DFT results

| compound | symmetry | case | functional | DOS within ~0.2 eV of E_F [states/eV per atom] |
|---|---|---|---|---|
| Hf₂Zr₂C₃O | R-3m | at 15 GPa | HSE06 | 0.221 |